Within r2SCAN+rVV10, B_{Be} in tetragonal BeCN2 [I-42d] (substitution level 1/12) is found to have a substitution energy of 3.92 eV.
Within r2SCAN meta-GGA, monoclinic Pt4Bi3SbSe4 [Cm] is found to have a theoretical band gap of 0.00 eV.